* SnAt2 (P63mc), 2D sheet, N = 3 layers: r²SCAN+rVV10 effective mass of electrons 0.18 m_e